Compound & System & Theory & Remark & Result \\
\hline
amorphous In-Ga-Zn-O (In:Ga:Zn = 3:1:1) & O atom (of a hydroxyl; neighbours Ga at 1.88 Å (which has 4 O), In at 2.36 Å (5 O); H at 0.993 Å; 0.99 Å from the defect) at an O vacancy holding two H (charge +2; as one H on metal and a hydroxyl; the missing O was bonded to 3 In and 1 Ga; nearest metals Ga at 1.7 Å, In at 2.3 Å, In at 2.6 Å, In at 2.9 Å and In at 3.3 Å) & r2SCAN meta-GGA & such values missed their lab check; a learned potential made the glass & quadrupole coupling C_Q of ¹⁷O 6.08 MHz; field-gradient asymmetry η 0.40 \\
amorphous In-Ga-Zn oxide (In:Ga:Zn = 1:2:1) & O atom (bonded to 1 In and 2 Ga at 1.80 to 2.11 Å), defect-free, quenched sample 3 & HSE06 on r²SCAN geometries & such values missed their lab check; a learned potential made the glass & quadrupole coupling C_Q of ¹⁷O 4.91 MHz \\
InGaZnO4 (amorphous, quench rate = 270 K/ps) & O atom (bonded to 1 In, 1 Ga and 1 Zn at 1.80 to 2.12 Å), quenched, defect-free, sample ID 2 & HSE06 on r²SCAN geometries & such values missed their lab check; a learned potential made the glass & quadrupole coupling C_Q of ¹⁷O 5.17 MHz \\
amorphous In-Ga-Zn oxide (In:Ga:Zn = 1:1:4) & O atom (bonded to 2 In and 1 Zn; to 3 In and 1 Zn without the defect; 3.18 Å from the defect) at an O vacancy holding two H (charge 0; as two H on metals; the missing O was bonded to 4 Zn; nearest metals Zn at 1.9 Å, Zn at 2.0 Å, Zn at 2.1 Å, Zn at 2.1 Å and Zn at 3.7 Å) & HSE06 on r²SCAN geometries & such values missed their lab check; a learned potential made the glass; includes a lasting rearrangement of the glass & quadrupole coupling C_Q of ¹⁷O 5.49 MHz \\
amorphous In-Ga-Zn-O (In:Ga:Zn = 2:1:3) & O atom (bonded to 1 Ga and 2 Zn; 2.78 Å from the defect) at an O vacancy (charge +2; the missing O was bonded to 2 In, 1 Ga and 1 Zn; nearest metals In at 2.4 Å, In at 2.5 Å, Zn at 2.6 Å, Ga at 2.8 Å and Zn at 2.9 Å) & r2SCAN meta-GGA & such values missed their lab check; a learned potential made the glass & quadrupole coupling C_Q of ¹⁷O 4.71 MHz; field-gradient asymmetry η 0.45 \\
amorphous In-Ga-Zn-O (In:Ga:Zn = 3:1:2) & O atom (bonded to 2 In and 2 Zn at 1.89 to 2.64 Å), quenched, defect-free, sample ID 7 & r²SCAN with semicore states & such values missed their lab check; a learned potential made the glass; the sign means little, as η is near 1 & quadrupole coupling C_Q of ¹⁷O 1.40 MHz \\
amorphous indium zinc oxide with an atomic In:Zn ratio of 1:5 & O atom (bonded to 1 In and 2 Zn; to 1 In and 3 Zn without the defect; 2.92 Å from the defect) at an O vacancy holding two H (charge +2; as one H on metal and a hydroxyl; the missing O was bonded to 1 In and 3 Zn; nearest metals Zn at 1.9 Å, Zn at 2.2 Å, In at 2.3 Å, Zn at 2.8 Å and Zn at 3.1 Å) & r2SCAN meta-GGA & such values missed their lab check; a learned potential made the glass & quadrupole coupling C_Q of ¹⁷O 3.83 MHz; field-gradient asymmetry η 0.43 \\
amorphous-phase In2O3 & O atom (bonded to 4 In; 2.58 Å from the defect) at interstitial H (charge -1; as H on metal; nearest metals In at 1.8 Å, In at 2.3 Å, In at 2.5 Å, In at 2.5 Å and In at 3.2 Å) & HSE06 on r²SCAN geometries & such values missed their lab check; a learned potential made the glass; usually not the lowest form at this charge & quadrupole coupling C_Q of ¹⁷O -2.82 MHz \\
amorphous In-Ga-Zn-O (In:Ga:Zn = 2:1:2) & O atom (bonded to 2 Ga and 1 Zn; 2.79 Å from the defect) at an O vacancy holding one H (charge -1; as H on metal; the missing O was bonded to 1 In, 1 Ga and 2 Zn; nearest metals Ga at 1.5 Å, In at 1.9 Å, Zn at 2.2 Å, In at 3.0 Å and In at 3.6 Å) & r2SCAN meta-GGA & such values missed their lab check; a learned potential made the glass; metals trap two of the electrons, and in HSE06 such forms are almost never as stable as charge +1 & quadrupole coupling C_Q of ¹⁷O 4.99 MHz; field-gradient asymmetry η 0.45 \\
amorphous In-Ga-Zn oxide (In:Ga:Zn = 2:1:1) & O atom (bonded to 1 In, 2 Ga and 1 Zn; 2.75 Å from the defect) at an O vacancy (charge 0; the missing O was bonded to 2 In and 1 Ga; nearest metals Ga at 1.6 Å, In at 1.9 Å, In at 2.6 Å, Zn at 2.7 Å and Zn at 2.9 Å) & LAK on r²SCAN geometries & such values missed their lab check; a learned potential made the glass & quadrupole coupling C_Q of ¹⁷O -3.00 MHz \\
amorphous In-Ga-Zn-O (In:Ga:Zn = 5:1:3) & O atom (bonded to 3 In and 1 Zn; 3.82 Å from the defect) at an O vacancy holding one H (charge +1; as H on metal; the missing O was bonded to 2 In, 1 Ga and 1 Zn; nearest metals Ga at 2.0 Å, In at 2.3 Å, In at 2.5 Å, Zn at 2.5 Å and In at 3.4 Å) & HSE06 on r²SCAN geometries & such values missed their lab check; a learned potential made the glass & quadrupole coupling C_Q of ¹⁷O 3.96 MHz \\
amorphous In-Ga-Zn oxide (In:Ga:Zn = 4:1:1) & O atom (bonded to 3 In and 1 Ga; 3.11 Å from the defect) at interstitial H (charge -1; as a hydroxyl; nearest metals In at 2.5 Å, Zn at 2.6 Å, In at 2.7 Å, In at 2.7 Å and In at 3.0 Å) & r2SCAN meta-GGA & such values missed their lab check; a learned potential made the glass; it may ionize in a larger cell; metals trap two of the electrons, and in HSE06 such forms are almost never as stable as charge +1 & quadrupole coupling C_Q of ¹⁷O 1.49 MHz; field-gradient asymmetry η 0.58 \\
amorphous In-Ga-Zn-O (In:Ga:Zn = 10:1:1) & O atom (bonded to 4 In; 2.92 Å from the defect) at interstitial H (charge -1; as a hydroxyl; nearest metals In at 2.6 Å, In at 2.7 Å, In at 2.7 Å, In at 2.8 Å and In at 2.9 Å) & r2SCAN meta-GGA & such values missed their lab check; a learned potential made the glass; it may ionize in a larger cell; metals trap two of the electrons, and in HSE06 such forms are almost never as stable as charge +1 & quadrupole coupling C_Q of ¹⁷O 1.24 MHz; field-gradient asymmetry η 0.68 \\
amorphous In-Ga-Zn oxide (In:Ga:Zn = 1:3:6) & O atom (bonded to 1 In, 1 Ga and 2 Zn; 2.99 Å from the defect) at an O vacancy (charge 0; the missing O was bonded to 1 In, 2 Ga and 1 Zn; nearest metals Ga at 1.7 Å, Ga at 1.7 Å, Zn at 1.8 Å, In at 2.7 Å and Ga at 3.2 Å) & r2SCAN meta-GGA & such values missed their lab check; a learned potential made the glass & quadrupole coupling C_Q of ¹⁷O 1.35 MHz; field-gradient asymmetry η 0.59 \\
amorphous In-Ga-Zn-O (In:Ga:Zn = 1:1:2) & O atom (bonded to 1 In, 1 Ga and 2 Zn; to 1 In, 1 Ga and 1 Zn without the defect; 2.98 Å from the defect) at interstitial H (charge -1; as H on metal; nearest metals Ga at 1.6 Å, Zn at 2.1 Å, Zn at 3.0 Å, In at 3.2 Å and Zn at 3.3 Å) & HSE06 on r²SCAN geometries & such values missed their lab check; a learned potential made the glass; usually not the lowest form at this charge; includes a lasting rearrangement of the glass & quadrupole coupling C_Q of ¹⁷O -3.82 MHz \\
amorphous indium gallium oxide with an atomic In:Ga ratio of 1:1 & O atom (bonded to 2 In and 1 Ga; 3.04 Å from the defect) at interstitial H (charge +1; as a hydroxyl; nearest metals In at 2.7 Å, In at 2.7 Å, In at 2.7 Å, Ga at 3.0 Å and In at 3.3 Å) & r2SCAN meta-GGA & such values missed their lab check; a learned potential made the glass & quadrupole coupling C_Q of ¹⁷O 5.86 MHz; field-gradient asymmetry η 0.82 \\
amorphous In-Ga-Zn-O (In:Ga:Zn = 3:2:1) & O atom (bonded to 2 In and 2 Ga; 2.66 Å from the defect) at interstitial H (charge -1; as H on metal; nearest metals Ga at 1.8 Å, In at 2.0 Å, Zn at 2.4 Å, In at 2.5 Å and Ga at 2.8 Å) & HSE06 on r²SCAN geometries & such values missed their lab check; a learned potential made the glass; usually not the lowest form at this charge; includes a lasting rearrangement of the glass; the sign means little, as η is near 1 & quadrupole coupling C_Q of ¹⁷O -2.45 MHz \\
amorphous In-Ga-Zn oxide (In:Ga:Zn = 5:1:6) & O atom (bonded to 1 In, 1 Ga and 2 Zn at 1.91 to 2.22 Å), defect-free, quenched sample 1 & LAK on r²SCAN geometries & such values missed their lab check; a learned potential made the glass & quadrupole coupling C_Q of ¹⁷O 1.85 MHz \\
amorphous gallium zinc oxide with an atomic Ga:Zn ratio of 1:2 & O atom (bonded to 1 Ga and 3 Zn at 1.93 to 2.15 Å), quenched, defect-free, sample ID 2 & r2SCAN meta-GGA & such values missed their lab check; a learned potential made the glass & quadrupole coupling C_Q of ¹⁷O 1.48 MHz; field-gradient asymmetry η 0.60 \\
amorphous indium gallium oxide with an atomic In:Ga ratio of 3:1 & O atom (bonded to 2 In and 1 Ga; to 3 In and 1 Ga without the defect; 2.42 Å from the defect) at an O vacancy holding one H (charge +1; as H on metal; the missing O was bonded to 4 In; nearest metals In at 2.1 Å, In at 2.2 Å, In at 2.3 Å, In at 3.0 Å and Ga at 3.3 Å) & HSE06 on r²SCAN geometries & such values missed their lab check; a learned potential made the glass & quadrupole coupling C_Q of ¹⁷O 4.49 MHz \\
amorphous In-Ga-Zn-O (In:Ga:Zn = 4:2:3) & O atom (bonded to 2 In and 2 Zn; 3.10 Å from the defect) at interstitial H (charge -1; as H on metal; nearest metals In at 1.7 Å, In at 2.1 Å, Zn at 2.9 Å, Ga at 3.0 Å and In at 3.1 Å) & LAK on r²SCAN geometries & such values missed their lab check; a learned potential made the glass; usually not the lowest form at this charge & quadrupole coupling C_Q of ¹⁷O 2.32 MHz \\
amorphous Ga2O3 & O atom (bonded to 3 Ga; 3.09 Å from the defect) at interstitial H (charge +1; as a hydroxyl; nearest metals Ga at 2.4 Å, Ga at 2.5 Å, Ga at 2.8 Å, Ga at 3.3 Å and Ga at 3.3 Å) & r2SCAN meta-GGA & such values missed their lab check; a learned potential made the glass; includes a lasting rearrangement of the glass & quadrupole coupling C_Q of ¹⁷O 5.32 MHz; field-gradient asymmetry η 0.29 \\
amorphous In-Ga-Zn oxide (In:Ga:Zn = 1:3:2) & O atom (bonded to 1 In, 1 Ga and 1 Zn; 3.99 Å from the defect) at interstitial H (charge +1; as a hydroxyl; nearest metals Ga at 2.3 Å, Zn at 2.7 Å, In at 2.7 Å, Ga at 2.9 Å and In at 2.9 Å) & LAK on r²SCAN geometries & such values missed their lab check; a learned potential made the glass & quadrupole coupling C_Q of ¹⁷O 4.57 MHz \\
amorphous In-Ga-Zn-O (In:Ga:Zn = 1:4:1) & O atom (bonded to 1 In and 2 Ga; 3.10 Å from the defect) at an O vacancy (charge 0; the missing O was bonded to 3 Ga; nearest metals Ga at 1.6 Å, Ga at 1.7 Å, Ga at 2.4 Å, Ga at 2.8 Å and Ga at 3.2 Å) & LAK on r²SCAN geometries & such values missed their lab check; a learned potential made the glass & quadrupole coupling C_Q of ¹⁷O 5.04 MHz \\
amorphous indium zinc oxide with an atomic In:Zn ratio of 2:1 & O atom (bonded to 3 In and 1 Zn; to 1 In and 2 Zn without the defect; 2.63 Å from the defect) at interstitial H (charge -1; as H on metal; nearest metals Zn at 1.6 Å, Zn at 1.7 Å, In at 3.0 Å, Zn at 3.3 Å and In at 3.4 Å) & HSE06 on r²SCAN geometries & such values missed their lab check; a learned potential made the glass; usually not the lowest form at this charge; the sign means little, as η is near 1 & quadrupole coupling C_Q of ¹⁷O 2.27 MHz \\